First-principles data

In experiments on Li3PO4 (Pmn21), the density is 2.478 g/cm³ (lithiophosphate). Within DFT-r2SCAN, β-Li3PO4 [Pmn21] is found to have a density of 2.50 g/cc, an energy above the convex hull of competing phases of -152 meV/atom and a cohesive energy (E$_{coh}$) of 5.01 eV atom⁻¹. Within r2SCAN+U, MnCr$_{5}$O$_{16}$ [P2/m] is found to have a density of 3.23 g/cc and an energy above the convex hull of competing phases of 61 meV/atom. VTcF6 [C2/m] was studied in r2SCAN+U, where its density equals 3.79 g/cc and its energy above the convex hull of competing phases equals 187 meV/atom. Within r2SCAN+rVV10, Sc$_{2}$Be$_{3}$C$_{3}$ [P6$_{3}$/mmc] is found to have a density of 3.34 g/cc, an energy above the convex hull of competing phases of -38 meV/atom, a cohesive energy (E$_{coh}$) of 5.93 eV atom⁻¹ and a D(E$_{F}$) of 0.02 per eV per atom. Within DFT-r2SCAN, CsKTe [Pbca] is found to have a density of 3.66 g/cc and a cohesive energy (E$_{coh}$) of 2.50 eV atom⁻¹. Within r2SCAN+U, La$_{2}$MnPdO$_{6}$ [P2$_{1}$/c] is found to have a density of 7.03 g/cc. Within DFT-PBE, DyNiGe$_{2}$ [Immm] is found to have a density of 8.55 g/cc, an energy above the convex hull of competing phases of -17 meV/atom and a D(E$_{F}$) of 0.40 per eV per atom. MnMo$_{2}$O$_{7}$ [R-3m] was studied in r2SCAN+U, where its density equals 2.71 g/cc. As measured, VN (NaCl type, Fm-3m) has a cohesive energy of 6.34 eV per atom. As measured, VN (phase not stated) has a density of 6.13 g/cm³ (cubic). WC-type VN was studied in DFT-PBE, where its density equals 6.27 g/cc, its energy above the convex hull of competing phases equals -171 meV/atom, its cohesive energy (E$_{coh}$) equals 6.49 eV atom⁻¹ and its D(E$_{F}$) equals 0.14 per eV per atom. Within DFT-PBE, Rb$_{6}$Pd$_{2}$Pt [P-3m1] is found to have a density of 3.78 g/cc and a cohesive energy (E$_{coh}$) of 1.88 eV atom⁻¹. Within r2SCAN+rVV10, CaSnBr$_{4}$ [Pmc2$_{1}$] is found to have a density of 4.63 g/cc and a cohesive energy (E$_{coh}$) of 3.46 eV atom⁻¹. Within DFT-PBE, La2CoScO6 [P21/c] is found to have a density of 6.48 g/cc, an energy above the convex hull of competing phases of 6 meV/atom and a cohesive energy (E$_{coh}$) of 6.50 eV atom⁻¹. Within r2SCAN+U, CsCoO$_{2}$ [F-43m] is found to have a density of 4.90 g/cc and an energy above the convex hull of competing phases of 74 meV/atom. Within DFT-r2SCAN, CsFeMo₂O₈ [P3̄m1] is found to have a density of 3.72 g/cc, an energy above the convex hull of competing phases of -7 meV/atom and a cohesive energy (E$_{coh}$) of 5.37 eV atom⁻¹. ThCo$_{2}$Ni$_{3}$ [Cmmm] was studied in DFT-r2SCAN, where its density equals 10.45 g/cc, its cohesive energy (E$_{coh}$) equals 5.13 eV atom⁻¹ and its D(E$_{F}$) equals 0.809 per eV per atom. Cs2HfTe3 [Cmcm] was studied in r2SCAN+rVV10, where its density equals 5.23 g/cc, its energy above the convex hull of competing phases equals -17 meV/atom and its cohesive energy (E$_{coh}$) equals 3.85 eV atom⁻¹.